Task: estimate the r²SCAN+rVV10 result for Au2SrTe2 (P-3m1) (300 K) (remark: metallic, and in good metals electrons carry most of the heat; the lattice part leaves out scattering by electrons, so may be too high).
Answer: κ_L 0.68 W/(m·K), k_L (no isotope scattering) 0.68 W/(m·K), κ_ph with boundary scattering for 100 nm grains 0.56 W/(m·K), lattice heat diffusivity 0.49 mm²/s, C_V 1.38 MJ/(m³ K) and heat-capacity-weighted anharmonic phonon linewidth as a percentage of frequency 6.2

Q: What does r²SCAN + spin-orbit coupling give for holes in barium metaniobate (Pbam)?
A: The thermoelectric power at 300 K and a carrier density of 1e+18 cm⁻³ is 668 μV/K, the thermoelectric power at 300 K and a carrier density of 1e+19 cm⁻³ is 470 μV/K, the thermoelectric power at 300 K and a carrier density of 1e+20 cm⁻³ is 281 μV/K and the thermoelectric power at 300 K and a carrier density of 1e+21 cm⁻³ is 115 μV/K.

Task: estimate the r2SCAN result for C40 tantalum disilicide (P6422) (300 K).
Answer: 50% thermal conductivity accumulation frequency 71 cm⁻¹ and 90% thermal conductivity accumulation frequency 132 cm⁻¹

Task: estimate the r2SCAN result for Fe2Nd2O3Se2 (I4/mmm) (300 K).
Answer: a-axis phonon thermal conductivity κ_ph 5.5 W/(m·K), κ_lat (b axis) 5.5 W/(m·K) and lattice part of the thermal conductivity along c 1.2 W/(m·K)

Q: What does r²SCAN+U and HSE06 give for Ca2AlVO5 (Cm)?
A: The 11 component of the elastic stiffness tensor in Voigt notation is 258 GPa, the 12 component of the elastic stiffness tensor in Voigt notation is 84.5 GPa, the 13 component of the elastic stiffness tensor in Voigt notation is 107 GPa, the 22 component of the elastic stiffness tensor in Voigt notation is 235 GPa, the 23 component of the elastic stiffness tensor in Voigt notation is 89.6 GPa and the 33 component of the elastic stiffness tensor in Voigt notation is 252 GPa.

Q: What does r2SCAN give for CdOSSr (P63mc)?
A: The single-axis rms displacement u_rms (Sr, 298 K) is 0.100 Å, the single-axis rms displacement u_rms (Cd, 298 K) is 0.112 Å, the single-axis rms displacement u_rms (O, 298 K) is 0.102 Å and the single-axis rms displacement u_rms (S, 298 K) is 0.105 Å.

Task: estimate the r²SCAN+rVV10 result for C6H10S (C2/c) (remark: without LO-TO splitting).
Answer: highest phonon wavenumber at q = 0 (without LO–TO splitting) 3206 cm⁻¹

Task: estimate the HSE06 + spin-orbit coupling result for electrons in NiPt2Se6 (C2/m).
Answer: thermoelectric power at 600 K and a carrier density of 1e+18 cm⁻³ -119 μV/K, thermoelectric power at 600 K and a carrier density of 1e+19 cm⁻³ -146 μV/K, thermoelectric power at 600 K and a carrier density of 1e+20 cm⁻³ -232 μV/K and thermoelectric power at 600 K and a carrier density of 1e+21 cm⁻³ -103 μV/K

Q: What does r²SCAN+U give for FeMn2NbO6 (R3)?
A: The shortest Nb–O distance is 1.91 Å, the shortest Fe–O distance is 1.94 Å and the shortest Mn–O distance is 2.09 Å.

Task: estimate the r²SCAN+rVV10 result for AsCuGa2Te2 (I-4m2) (600 K).
Answer: 50% thermal conductivity accumulation frequency 42 cm⁻¹ and 90% thermal conductivity accumulation frequency 94 cm⁻¹

Task: estimate the r²SCAN+U and HSE06 result for F5MgNi (C2/c).
Answer: vibrational frequency with the highest IR intensity 653 cm⁻¹, I_IR of the strongest band 518 km/mol, summed IR intensity ΣI_IR 2047 km/mol and highest LO frequency of the IR-active modes 763 cm⁻¹

Q: What does r2SCAN give for O5ReSm2 (P4/n) (600 K)?
A: The force from third-order IFCs as % of that from second-order IFCs at classical thermal displacements is 21, the percent of heat-carrying phonon scattering due to four-phonon processes is 9 and the coherence contribution to lattice thermal conductivity in percent is 25.